Computed values

PBEsol (partly with r2SCAN force constants) + T-matrix and Boltzmann transport run on C [Fd-3m], interstitial Zn, charge +2, no free-carrier scattering, 1e20 defects/cm³, 300 K, relaxation-time approximation (remark: the same calculation in r2SCAN missed its lab check on dopants that give free carriers; may not be converged in the phonon mesh; from a small supercell, whose images affect the defect strongly) finished: phonon frequency at 50% thermal conductivity accumulation = 9.8 THz, phonon mean free path at 50% cumulative thermal conductivity = 110 nm